Calculated properties

Task: estimate the r²SCAN ΔSCF on r²SCAN+rVV10 geometries result for a surface Zn atom (bonded to 3 O, and to F of the adsorbate; 1.0 Å below the adsorbate-free surface's top heavy atom; one of 3 alike) beside reacted MoF6 (split into F5MoO (with O from the slab, on Zn) and F (on Zn)) on wurtzite (B4) ZnO with a bare (10-10) surface (surface coverage 0.75 nm⁻²) (remark: its lab check passed, but had no case like this; its calibration, in a metal, may not carry over; other products may be lower).
Answer: BE(Zn 2p3/2) relative to E_vac of the surface prior to adsorption (single-line experimental calibration) 1026.31 eV